| Formula | Symmetry | System | Method | Remark | Result |
|---|---|---|---|---|---|
| titanium tantalum boride TiTaB3 | Cmcm, #63 | - | DFT (PBEsol) | without LO-TO splitting | highest Γ-point phonon frequency 898 cm^-1 |
| strontium chromium fluoride SrCrF5 | C2/c, #15 | - | r2SCANh | - | theoretical largest energy gap near the Fermi level 3.880 eV; theoretical HOMO-LUMO energy gap ΔEHL 3.880 eV; largest local magnetic moment (spin contribution) 2.541 Bohr magnetons |
| PdTi2Ge2 | P4/mbm | (100) surface, 6.4 Å film | DFT (r2SCAN) | - | surface energy σ 1.78 J m-2 |
| Hf2Ir3Ru3Sc3Zr | Imm2, #44 | - | PET-OMat-S (machine-learned potential) | - | transverse wave speed cT in a polycrystalline solid 2.681 km s⁻¹; Debye temperature ΘD from the average sound velocity 346.1 K |